Simulation summary

a mean-field microkinetic model on RPBE//rev-vdW-DF2 (worse than guessing on published processes) run on thermal ALD of CuAl2 on Al/Cu-terminated θ-CuAl2(101) from Cu(hfac)(vtms), then Al(CH3)2Cl, then H2, doses: 10 Pa for 2 s then 100 Pa for 10 s then 100 Pa for 10 s, with 5 s purges, hfac: hexafluoroacetylacetonate, vtms: vinyltrimethylsilane, SiC5H12 (remark: this model missed its lab check; the precursor already loosens a ligand as it lands; the model has no sink for the precursor's carbon, so any that stays limits growth; some by-products' volatility is assumed; saturation is unsure, as dense layers rebuild the surface; no growth of CuAl2, with solid Al2O3 favoured; that may be false, as this functional puts deposition too far uphill) finished: net number of Al atoms deposited per unit area per cycle at 300 °C = 0.00 atoms/nm², net number of Cu atoms deposited per unit area per cycle at 300 °C = 0.00 atoms/nm²